{"compound": "ferroelectric LiTaO3", "space_group": "R3c", "system": "P on Ta's site", "method": "HSE06 hybrid DFT", "distance between P and its nearest neighbor O in the -2 charge state [angstrom]": 1.64, "P off-site displacement, q = -2 [angstrom]": 0.44}
{"compound": "rhombohedral lanthanum aluminate", "space_group": "R-3c, No. 167", "system": "P interstitial (P_i)", "method": "DD-RSH-CAM", "distance between P and its nearest neighbor O in the +5 charge state [angstrom]": 1.50, "distance between P and its nearest neighbor O in the +3 charge state [angstrom]": 1.56, "distance between P and its nearest neighbor O in the +1 charge state [angstrom]": 1.70, "distance between P and its nearest neighbor O in the -1 charge state [angstrom]": 1.63}
{"compound": "Aurivillius-phase strontium bismuth tantalate", "space_group": "Cmc2_1, No. 36", "system": "P-for-O substitution (P_O), at the 8b Wyckoff position with 1 Ta nearest neighbours, average distance 1.89 Å", "method": "r2SCAN meta-GGA", "distance between P and its nearest neighbor O in the +7 charge state [angstrom]": 1.53, "P off-site displacement, q = +7 [angstrom]": 1.60, "distance between P and its nearest neighbor Ta in the -1 charge state [angstrom]": 2.39, "P off-site displacement, q = -1 [angstrom]": 0.59}